DFT results

At the LDA level, Mg2AgBr5 in Cmcm, No. 63 shows an electron effective mass of 0.26 m_e.
At the HISS level, C8H8OS2 in P-1, No. 2 (+1.5% biaxial strain in the (001) plane) shows an electron effective mass of 4.05 m_e.
According to r²SCAN, K2Zn3Cd5P2As4 in Fmm2 has an electron effective mass of 0.26 m_e.
At the TASK level, NaZnAs in P63/mmc shows an electron effective mass of 0.12 m_e.
According to PBEsol, brownmillerite barium indate has an electron effective mass of 0.25 m_e.
According to r²SCAN, Ca3SeTe2 in P-3m1, No. 164 (on the lattice of Ca3STe2) has an electron effective mass of 0.36 m_e.
At the PBEsol level, Ac2HfN2O2 in I4/mmm, No. 139 (remark: doubtful) shows an electron effective mass of 0.25 m_e.
According to r²SCAN, InGa3Al2N6 in C222, No. 21 has an electron effective mass of 0.21 m_e.
According to TASK, AlSiO3 in P-31m, No. 162 (+2% uniaxial strain along [1-100]) has an electron effective mass of 1.29 m_e.
According to r²SCAN, tetragonal LaVO4 in I41/amd has an electron effective mass of 1.24 m_e.
According to HSE06, ordered BaIn1.5Ga0.5O4 in P3, No. 143 has an electron effective mass of 0.35 m_e.
At the PBEsol level, KAlZr2O6 in Pmmm, No. 47 shows an electron effective mass of 0.61 m_e.
According to PBEsol+D3, As4Se2S3 in C2/c, No. 15 (-3.6% uniaxial strain along [100]) has an electron effective mass of 0.57 m_e.
According to r2SCAN+rVV10, ordered GeSb2Se0.5Te3.5 in Pm, No. 6 (remark: doubtful: the gap is so narrow that the bands may be inverted) has an electron effective mass of 0.15 m_e.
At the r²SCAN level, tetragonal scheelite lutetium niobate (+1.6% biaxial strain in the (001) plane) shows an electron effective mass of 2.27 m_e.
At the PBEsol level, ordered K2CuAs0.5Sb0.5 in Amm2, No. 38 shows an electron effective mass of 0.36 m_e.
At the r2SCAN+D3(BJ) level, SbGaCl6 in C2, No. 5 shows an electron effective mass of 1.33 m_e.
According to HSE06, C14H18Br2At2N2 in P-1, No. 2 (+0.75% uniaxial strain along [100]) (remark: doubtful) has an electron effective mass of 2.77 m_e.
At the PBEsol level, Sn2BiScSe2S3 in Cm, No. 8 (+1.2% biaxial strain in the (001) plane) shows an electron effective mass of 0.23 m_e.
According to PBEsol, LiBC4N4 (lithium tetracyanoborate) in P-43m, No. 215 has an electron effective mass of 3.33 m_e.
At the WC level, InAlS3 in P63/mmc, No. 194 shows an electron effective mass of 0.14 m_e.
At the PBEsol level, CsGeBiI6 in P-31m, No. 162 shows an electron effective mass of 0.83 m_e.
According to rev-vdW-DF2, Zr4SnS10 in C2/m has an electron effective mass of 0.61 m_e.
According to PBEsol, double perovskite Ba2ScNbO6 in Fm-3m (remark: doubtful) has an electron effective mass of 0.61 m_e.
At the r²SCAN level, NaYSn2O6 in P4/mmm, No. 123 shows an electron effective mass of 0.26 m_e.
According to MVS, MgZn5Se2Te4 in P3m1, No. 156 (remark: doubtful: the result may have an error that comes from the set-up or the analysis) has an electron effective mass of 0.27 m_e.
At the HSE06 level, Na2HgSiS3Se in Cm shows an electron effective mass of 0.24 m_e.
According to TASK, Li2SnF6 (lithium hexafluorostannate) in R3, No. 146 has an electron effective mass of 1.30 m_e.
According to r²SCAN, tetragonal scheelite BiVO4 in I41/a has an electron effective mass of 1.13 m_e.
At the rVV10 level, C9H6CrO3 (benzene chromium tricarbonyl) in P21/m, No. 11 (at 1 GPa) shows an electron effective mass of 2.47 m_e.
According to r²SCAN, PbO2 (lead dioxide) in I4/m, No. 87 has an electron effective mass of 0.29 m_e.
At the PBEsol level, Ba2Cu2ZnO2S2 in I4/mmm, No. 139 shows an electron effective mass of 0.18 m_e.